Calculated properties

| Crystal | Space group | Theory | Modulus of the indium nuclear quadrupole coupling e²Qq/h [MHz] | Highest nuclear quadrupole resonance frequency of indium [MHz] | tin electric field gradient (V$_{zz}$) [×10²¹ V/m²] | η$_{Q}$(Sn) |
|---|---|---|---|---|---|---|
| ScInSnF6 | P3m1 | r²SCAN+rVV10 | 139 | 23.1 | -20.0 | 0.00 |